First-principles data

## In3GaNP2As (Pm, #6)
optB88-vdW results
remark: doubtful: it includes the strain energy of another functional's geometry
ΔE_mix vs. Pmm2 In4NP2As and Pmm2 Ga4NP2As: 1.176 meV/atom